Simulation summary

r²SCAN predicts that La6CO5 (C2/m) has a hyperbolic window width of 0.00 eV and a mean ε2 over 800–2500 nm (interband only, no Drude term) of 3.0.

r²SCAN gives Ba<sub>2</sub>Al<sub>3</sub>O<sub>6</sub>F (P-1) an electron effective mass along a direction 13° from [01−1] of 0.45 m_0, an electron effective mass along a direction 14° from [011] of 0.47 m_0 and an electron effective mass m<sub>e</sub>* at 15° from a of 0.50 m_0.

r2SCAN+U+rVV10 gives LiTl<sub>2</sub>TiCl<sub>6</sub> (C2/m) a formation energy of -1.67 eV/atom.

r²SCAN predicts that Ba<sub>3</sub>TiTa<sub>4</sub>O<sub>15</sub> (Pc) has a number of 2p electrons per oxygen atom in filled states of 5.0 and an O 2p-band center vs. VBM (occupied states) of -2.38 eV.

r²SCAN predicts that Y4Rh3 (I-43d) has a B<sub>0</sub> of 87 GPa.

HSE06 predicts that V3(P2O7)2 (P21/c) has a calculated energy gap of 0.56 eV.

r2SCAN+rVV10 predicts that Rb<sub>2</sub>Pu<sub>2</sub>TiSe<sub>6</sub> (C2/m) has an average Bader volume of Rb of 29.2 Å^3, an average Bader volume of Pu of 21.4 Å^3, an average Bader volume of Ti of 10.2 Å^3 and an average Bader volume of Se of 36.6 Å^3.

r²SCAN predicts that CaZrO<sub>3</sub> (P4/mbm) has a nearest-neighbour bond length d(Zr–O) of 2.06 Å and a nearest-neighbour bond length d(Ca–O) of 2.49 Å.

r²SCAN predicts that La<sub>3</sub>IrGa<sub>3</sub>Ge<sub>2</sub> (P-62m) has a wavelength of the dip in reflectivity of 630 nm and a reflectivity at the bottom of the spectral dip of 50 %.

r²SCAN gives Sr2Pt5Zn5 (Pmmm) a number of 5d electrons per platinum atom in filled states of 9.4, a band center ε_5d − E<sub>F</sub> of occupied Pt states of -3.07 eV, a number of 3d electrons per zinc atom in filled states of 10 and a band center ε_3d − E<sub>F</sub> of occupied Zn states of -7.45 eV.

r²SCAN predicts that ZrMn<sub>2</sub>Al<sub>10</sub> (Cmcm) has a density ρ of 3.89 g/cm³.

r2SCAN+rVV10 predicts that C<sub>2</sub>H<sub>7</sub>N<sub>11</sub> (P-1) has an average Bader volume of C of 4.7 Å^3, an average Bader volume of H of 3.0 Å^3 and an average Bader volume of N of 14.3 Å^3.